Calculated properties

monoclinic ordered Cd<sub>0.6</sub>Hg<sub>0.4</sub>Se<sub>0.6</sub>Te<sub>0.2</sub>S<sub>0.2</sub> in Cm, no. 8 by PBEsol -> volume 28.9 Å³ per atom
trigonal Ca<sub>2</sub>PdAu<sub>3</sub>In<sub>2</sub> in P3m1, no. 156, (0001) in-plane biaxial strain of +2% by r²SCAN -> volume 22.3 Å³ per atom